crystal & space group & method & result \\
\hline
Dy3Ir3Ga8 & Immm & r²SCAN & electrons per atom (filled shells, Dy 5d) 2.1; band centre from the Fermi level (filled shells, Dy 5d) -2.79 eV; electrons per atom (filled shells, Ir 5d) 8.0; band centre from the Fermi level (filled shells, Ir 5d) -2.92 eV; electrons per atom (filled shells, Ga 4s) 1.0; band centre from the Fermi level (filled shells, Ga 4s) -7.09 eV \\
Ba(O2)3 & C2/c & r²SCAN & hole mass (along b) 3.5 m_e; hole mass (at 6° from [10−1]) 4.8 m_e; hole mass (at 8° from [101]) 10 m_e \\